Calculated properties

compound & system & theory & remark & result \\
\hline
the reaction CH3CH(CH)NC(CH3)O* + O* → CH3CH(C)NC(CH3)O* + OH* on Co(0001) & - & rev-vdW-DF2 & this method missed its lab check & E_act vs. separately adsorbed reactants 1.22 eV \\
HF-induced splitting of Ge(SiH3)(OH)2-SiH3 (SiGe model cluster) at its Ge–Si bond with H3O⁺ as co-reactant under aqueous conditions & extra explicit H2O: 3, etchant: 1 mol/L, preassociated, mechanism: associative & LC-ωPBE-D3(BJ)/SMD//B3LYP-D4 & this method missed its lab check; in ωB97M-V/SMD it lies below a neighboring minimum, so is no barrier from that side & ΔG(separated reactants → TS2) for Ge–Si bond cleavage with transfer of hydrogen at 25 °C 174.0 kJ/mol; G_rel of the 3rd TS (2 H transfers, T = 25 °C, separated reactants as reference) 166.9 kJ/mol \\